Computed values

Within DFT (LDA), the (11-20) face of trigonal ordered Ga0.5Al0.5N [P3m1, No. 156] (4.7 Å film) is found to have a surface energy of 2.43 J/m2. The (010) face of orthorhombic TaTi [Cmmm, No. 65] (13.9 Å film) was studied in DFT (PBEsol) (remark: doubtful: it includes the strain energy of another functional's geometry), where its surface energy equals 2.24 J/m2. The (001) face of karrooite (Ti2MgO5) [Cmcm, No. 63] (5.0 Å film) was studied in LDA+U (remark: doubtful: it includes the strain energy of another functional's geometry), where its surface energy equals 1.81 J/m2. The (110) surface of rock-salt NaCl [Fm-3m] (18.1 Å film) was studied in DFT (r2SCAN) (remark: doubtful: it includes the strain energy of another functional's geometry), where its surface energy equals 0.40 J/m2. When NaCl (Fm-3m) is measured, the surface energy is 0.3 J/m² (single crystal). The (110) face of tetragonal Al2CoPtRu2 [P4mm, No. 99] (8.2 Å film) was studied in DFT (r2SCAN) (remark: doubtful: it includes the strain energy of another functional's geometry), where its surface energy equals 2.05 J/m2. The (11-20) face of WC-type NbN (4.4 Å film) was studied in DFT (PBE), where its surface energy equals 2.88 J/m2. The (001) surface of NaSb [P21/c] (11.2 Å film) was studied in PET-MAD-S 1.6+D3(BJ) (machine-learned potential), where its surface energy equals 0.38 J/m2. Within DFT (PBE), the (0001) surface of hcp Ru [P63/mmc] (8.6 Å film) is found to have a surface energy of 2.64 J/m2. The (010) face of orthorhombic ordered TaAs0.5P0.5 [Imm2, No. 44] (3.4 Å film) was studied in DFT (PBE), where its surface energy equals 1.75 J/m2. Within AM05, the (0001) face of corundum-type In2O3 (9.8 Å film) is found to have a surface energy of 1.14 J/m2. The (11-20) surface of ZrNbCN [P3m1] (9.4 Å film) was studied in PET-OMAD-S (machine-learned potential), where its surface energy equals 3.04 J/m2. Within PET-OMAD-S (machine-learned potential), the (010) face of orthorhombic ZrHf2CN2 [Imm2, No. 44] (6.9 Å film) is found to have a surface energy of 1.64 J/m2.